Calculated properties

* orthorhombic Pd2B in Pnnm, no. 58, axes c < a < b: r2SCAN + Boltzmann transport with electron-phonon scattering (remark: this method missed its lab check) phonon-limited electrical resistivity along a at 295 K 10.3 μΩ-cm, electrical resistivity due to phonon scattering at 295 K, current along b 7.64 μΩ-cm, electron-phonon resistivity at 295 K along [001] 22.8 μΩ-cm, phonon-limited ρ (295 K, from direction-averaged σ) 11.0 μΩ-cm, carrier mean free path of the electrons at 295 K, as the ρλ product over the electron-phonon resistivity 10.8 nm
* delta′-NbN in P63/mmc, no. 194: RPBE + Boltzmann transport with electron-phonon scattering (remark: the same calculation in r2SCAN missed its lab check) phonon-limited electrical resistivity along a at 295 K 19.4 μΩ-cm, electron-phonon resistivity at 295 K along [001] 15.4 μΩ-cm, phonon-limited ρ (295 K, from direction-averaged σ) 17.9 μΩ-cm, carrier mean free path of the electrons at 295 K, as the ρλ product over the electron-phonon resistivity 12.7 nm